Calculated properties

According to r²SCAN, Y₂MgFe₂ (space group #65) has a net magnetic moment of 0.80 μB/atom.